Computed values

According to RPBE, an In3SbTe2(010) slab [Immm] (remark: relaxed again to a volume 9% larger than its try's) has an E_ads of CO (RPBE) of -0.02 eV.
At the RPBE level, the (10-12) surface of hP12-WB2 [P63/mmc] shows an E_ads of CO (RPBE) of -2.038 eV.
At the RPBE level, HfMoAl [Cmcm] (slab: large) (remark: −2.15 eV on another face) shows an E_ads of CO (RPBE) of -1.918 eV.
At the RPBE level, an YNiGa(101) slab [Pnma] shows an E_ads of CO (RPBE) of -1.81 eV.
At the RPBE level, the (110) surface of Ti2MoIn [Fm-3m] (slab: large) shows an E_ads of CO (RPBE) of -1.981 eV.
According to RPBE, the (11-20) surface of BaPt2Al [P63/mmc] has an E_ads of CO (RPBE) of -1.42 eV.
According to RPBE, the (0001) surface of Ti6GaGe [P-6m2] (slab: large) has an E_ads of CO (RPBE) of -2.353 eV.
At the RPBE level, the (001) surface of Sr2NiSi [Amm2] shows an E_ads of CO (RPBE) of -1.80 eV.
At the RPBE level, a CoIn3(111) slab [P42/mnm] shows an E_ads of CO (RPBE) of -1.85 eV.
At the RPBE level, Ta4W2Mo3 [P-3m1] shows an E_ads of CO (RPBE) of -1.796 eV.
According to RPBE, a RuRh4(121) slab [I4/m] (slab: large) has an E_ads of CO (RPBE) of -1.693 eV.
At the RPBE level, a CaNi2As2(001) slab [I4/mmm] shows an E_ads of CO (RPBE) of -0.55 eV.
At the RPBE level, a BaRh2P2(103) slab [I4/mmm] shows an E_ads of CO (RPBE) of -1.11 eV.
At the RPBE level, a Hf6CoAl2(0001) slab [P-62m] (slab: large) shows an E_ads of CO (RPBE) of -2.662 eV.
According to RPBE, the (010) surface of SrCaAg2 [Pmma] (slab: large) has an E_ads of CO (RPBE) of -0.65 eV.
At the RPBE level, a Ti3Rh2Cd3(001) slab [P4/mmm] shows an E_ads of CO (RPBE) of -0.08 eV.
According to RPBE, the (310) surface of Pd4CuAl [C2/m] has an E_ads of CO (RPBE) of -1.21 eV.
According to RPBE, a Cr3IrN(100) slab [Pm-3m] (slab: large) has an E_ads of CO (RPBE) of -1.857 eV.
According to RPBE, HfZr2 [P6/mmm] (remark: −3.50 eV and −2.87 eV on other faces) has an E_ads of CO (RPBE) of -2.978 eV.
At the RPBE level, an Y2Ru(211) slab [I4/mcm] shows an E_ads of CO (RPBE) of -2.131 eV.
According to RPBE, an Ir2NbAl(102) slab [P4/mmm] has an E_ads of CO (RPBE) of -1.916 eV.
According to RPBE, a VB3(111) slab [C2/m] has an E_ads of CO (RPBE) of -0.996 eV.
At the RPBE level, a La2Rh3Ga(10-11) slab [R-3m] shows an E_ads of CO (RPBE) of -2.16 eV.
At the RPBE level, the (130) surface of Ti3RhN [Cmcm] shows an E_ads of CO (RPBE) of -1.827 eV.
At the RPBE level, a Ba2MgCu2(011) slab [Immm] shows an E_ads of CO (RPBE) of -0.91 eV.